DFT results

| Crystal | Case | Theory | Remark | Barrier to interstitial diffusion of N along [-111] [eV] | Barrier to interstitial diffusion of N along [1-12] [eV] |
|---|---|---|---|---|---|
| N diffusion along the coincidence interface of Mo(110) with N-terminated wurtzite AlN(000-1) | matched at 6:5 surface cells, rotated by 19.5°, AlN strained by 1.4% and -0.6% | r2SCAN meta-GGA | this method missed its lab check; an idealized interface | 1.92 | 1.94 |